Computed values

Ba2HoRuO6 in Fm-3m was studied in r2SCAN, where its density equals 7.31 g/cm³ and its energy above competing phases equals -73 meV/atom. Within r2SCAN, CaU3N6 in P-3m1 is found to have an energy of formation of -1.6 eV/atom. Within r2SCAN, Pt2MgRa in I4/mcm is found to have a net moment of 0.0 μB/atom. Within r2SCAN, Li6NI2Br in I4/m is found to have a density of 3.27 g/cm³, an energy above competing phases of 10 meV/atom and a cohesive energy of 2.90 eV/atom. Eu3As2O8 in R-3m was studied in PBEsol, where its energy to lift an f electron into the empty bands, in the Hubbard-I limit equals 2.7 eV. AuNiHf in I4mm was studied in r2SCAN, where its volume equals 16 Å³/atom. BiLaBa2O6 in R-3 was studied in r2SCAN, where its energy of formation equals -2.6 eV/atom. Within r2SCAN, LiCaBO3 in P63/m is found to have a net moment of 0.0 μB/atom. Within PBE, HfPb2O4 in P2_1/c is found to have a theoretical least direct gap of 2.91 eV. LiNaGeF6 in R3 was studied in r²SCANh, where its net moment equals 0.0 μB/atom. Within optB86b-vdW, TlSnF7 in R3 is found to have a net moment of 0.0 μB/atom. Within r2SCAN, BeCuGeO4 in Pccm is found to have a net moment of 0.0 μB/atom. Ir2B3 in R-3m was studied in r2SCAN, where its energy of formation equals -0.1 eV/atom. RhYSi in I4_1md was studied in r2SCAN, where its density equals 6.20 g/cm³, its energy above competing phases equals 65 meV/atom, its cohesive energy equals 5.79 eV/atom and its states at Fermi level equals 0.49 per eV per atom. PbGe10Te6 in R-3m was studied in r²SCAN+rVV10, where its volume equals 27 Å³/atom. InF in Fm-3m was studied in PBE, where its volume equals 22 Å³/atom.